Calculated properties

Calculations on BaSrZr2O6 (P4/mmm) (+1.6% uniaxial strain along [001]) with DFT-r2SCAN (remark: doubtful) yield a reciprocal of the direction-averaged inverse hole effective mass of 1.319 mₑ. Calculations on PdCu5Sn2 (Pm) (-1% uniaxial strain along [100]) with DFT-PBEsol yield a calculated E_g of 0.0 eV. Calculations on LuFeAl2O6 (R32) with DFT-PBE (remark: not the ground state) yield a CBM effective mass of 1.64 mₑ. With PBE+rVV10L, we obtain for Co2Pd2SiGe (P3m1) (-2.25% uniaxial strain along [0001]) a density of electronic states g(E) within roughly 0.2 eV on either side of the Fermi level of 0.669 states/eV per atom.